| Formula | Space group | Functional | Remark | Threshold energy for direct absorption of 1 per micrometer [eV] | Calculated E_onset − Eg [eV] | Threshold energy for direct absorption of 10 per micrometer [eV] | Direct optical absorption coefficient α at λ = 589 nm [per μm] | Photovoltaic efficiency limit of a 0.5 μm film from direct optical transitions [%] |
|---|---|---|---|---|---|---|---|---|
| Ag2BiCl5 | C2/c, no. 15 | r2SCAN+rVV10 shifted to the HSE06 gap | - | 3.35 | 0.13 | 3.93 | 0.00 | 1.9 |
| Ni(BF4)F | C2/c, no. 15 | r2SCAN+U shifted to the HSE06 gap | - | 6.42 | 0.61 | 7.31 | 0.00 | 0.0 |
| Li2CdFeF6 | P1 | r2SCAN+U shifted to the HSE06 gap | - | 5.74 | 3.11 | 7.05 | 0.00 | 0.2 |
| manganese(III) phosphate | P-1, no. 2 | r2SCAN+U shifted to the HSE06 gap | - | 3.30 | 0.23 | 3.65 | 0.00 | 2.0 |
| Y2VO5 | C2/c, no. 15 | r2SCAN+U shifted to the HSE06 gap | - | 2.88 | 0.09 | 5.66 | 0.00 | 2.7 |
| SrHTe | R3m, no. 160 | r2SCAN+rVV10 shifted to the HSE06 gap | - | 3.61 | 0.53 | 3.69 | 0.00 | 0.8 |
| germanium dioxide | I4_1/amd, no. 141 | r2SCAN shifted to the HSE06 gap | - | 5.33 | 0.84 | 6.10 | 0.00 | 0.0 |
| KCoMoCl6 | C2, no. 5 | r2SCAN+U+rVV10 shifted to the HSE06 gap | - | 3.41 | 0.12 | 5.35 | 0.00 | 1.1 |
| LiInSn2Cl6 | R3, no. 146 | r2SCAN+rVV10 shifted to the HSE06 gap | - | 3.16 | 0.07 | 3.76 | 0.00 | 2.9 |
| NaAtO2F2 | Cmcm, no. 63 | r2SCAN shifted to the HSE06 gap | - | 5.73 | 0.60 | 5.86 | 0.00 | 0.0 |
| RbLiAc2S4 | Cmcm, no. 63 | r2SCAN+rVV10 shifted to the HSE06 gap | - | 3.54 | 0.47 | 4.31 | 0.00 | 1.2 |
| Mg30ZnFeO32 | P4/mmm, no. 123 | r2SCAN+U shifted to the HSE06 gap | - | 5.95 | 2.21 | 6.38 | 0.00 | 0.0 |
| K3FeV2O8 | P-3m1, no. 164 | r2SCAN+U shifted to the HSE06 gap | - | 3.46 | 0.14 | 3.86 | 0.00 | 1.4 |
| KUO2(CO3) | P6_3/mmc, no. 194 | r2SCAN+U shifted to the HSE06 gap | - | 4.91 | 1.64 | 7.16 | 0.00 | 0.0 |
| KHgAlF6 | P-31c, no. 163 | r2SCAN shifted to the HSE06 gap | - | 5.80 | 0.53 | 6.68 | 0.00 | 0.0 |
| WTe3O12 | P-1, no. 2 | r2SCAN shifted to the HSE06 gap | - | 3.87 | 0.36 | 4.17 | 0.00 | 0.3 |
| rhombohedral chromium tribromide | - | r2SCAN+U+rVV10 shifted to the HSE06 gap | - | 3.11 | 0.14 | 3.26 | 0.00 | 3.2 |
| C11H12O7S | P2_1/m, no. 11 | r2SCAN+rVV10 shifted to the HSE06 gap | - | 4.71 | 0.22 | 4.87 | 0.00 | 0.0 |
| C16H12NiO12 | P-1, no. 2 | r2SCAN+rVV10 shifted to the HSE06 gap | - | 3.57 | 0.71 | 4.30 | 0.00 | 0.8 |
| Cs2BaNp2O7 | I4/mmm, no. 139 | r2SCAN shifted to the HSE06 gap | - | 3.15 | 0.03 | 3.96 | 0.00 | 1.9 |
| SmFe3(BO3)4 | R32 | r2SCAN+U shifted to the HSE06 gap | 4f levels left out | 3.87 | 0.11 | 4.20 | 0.00 | 0.2 |
| La3MnGa5O14 | P321 | r2SCAN+U shifted to the HSE06 gap | - | 4.23 | 0.04 | 4.23 | 0.00 | 0.0 |
| PbMn(SeO4)2 | R32, no. 155 | r2SCAN+U shifted to the HSE06 gap | - | 4.89 | 0.70 | 5.67 | 0.00 | 0.0 |
| Fr2AsBr5 | I4mm, no. 107 | r2SCAN+rVV10 shifted to the HSE06 gap | - | 3.60 | 0.24 | 3.64 | 0.00 | 0.8 |
| beta-erbium disilicate | - | r2SCAN shifted to the HSE06 gap | 4f levels left out | 7.33 | 0.74 | 7.92 | 0.00 | 0.0 |
| NaYZnCl6 | P-31c, no. 163 | r2SCAN+rVV10 shifted to the HSE06 gap | - | 6.07 | 0.11 | 6.21 | 0.00 | 0.0 |
| Ra2SrSc2O6 | I4/mmm, no. 139 | r2SCAN shifted to the HSE06 gap | - | 4.90 | 0.88 | 5.71 | 0.00 | 0.0 |
| barium orthotellurate | R-3, no. 148 | r2SCAN shifted to the HSE06 gap | - | 4.94 | 0.59 | 5.52 | 0.00 | 0.0 |
| KMgTiCl6 | C2/c, no. 15 | r2SCAN+U+rVV10 shifted to the HSE06 gap | - | 4.65 | 1.88 | 4.79 | 0.00 | 1.5 |
| LaI2F | R3m, no. 160 | r2SCAN+rVV10 shifted to the HSE06 gap | - | 3.75 | 0.04 | 4.26 | 0.00 | 0.4 |
| BiCoTeO6 | P-31c, no. 163 | r2SCAN+U shifted to the HSE06 gap | - | 3.41 | 0.18 | 3.76 | 0.00 | 1.6 |
| BaMoO4 | Pnma | r2SCAN shifted to the HSE06 gap | - | 5.99 | 0.10 | 6.08 | 0.00 | 0.0 |